HSE06 + SOC predicts that holes in magnesium aluminum oxide (Mg3Al14O24) (#8) (remark: The holes are so heavy that they may hop rather than move in bands, which the calculation assumes) has a peak relaxation-time-normalized power factor at 300 K of 3.9 ×10¹⁰ W/(m K² s), a peak relaxation-time-normalized power factor at 600 K of 3.4 ×10¹⁰ W/(m K² s) and a peak relaxation-time-normalized power factor at 900 K of 3.0 ×10¹⁰ W/(m K² s).
r2SCAN + SOC predicts that electrons in barium indium telluride (BaIn2Te4) (#66) has a peak relaxation-time-normalized power factor at 300 K of 4.4 ×10¹⁰ W/(m K² s), a peak relaxation-time-normalized power factor at 600 K of 13 ×10¹⁰ W/(m K² s) and a peak relaxation-time-normalized power factor at 900 K of 23 ×10¹⁰ W/(m K² s).
r2SCAN + SOC gives holes in ordered GaAs0.875P0.125 (#216) a peak relaxation-time-normalized power factor at 300 K of 9.2 ×10¹⁰ W/(m K² s), a peak relaxation-time-normalized power factor at 600 K of 33 ×10¹⁰ W/(m K² s) and a peak relaxation-time-normalized power factor at 900 K of 60 ×10¹⁰ W/(m K² s).
r2SCAN + SOC gives holes in SrAg2F8 (I422) a peak relaxation-time-normalized power factor at 300 K of 12 ×10¹⁰ W/(m K² s), a peak relaxation-time-normalized power factor at 600 K of 23 ×10¹⁰ W/(m K² s) and a peak relaxation-time-normalized power factor at 900 K of 25 ×10¹⁰ W/(m K² s).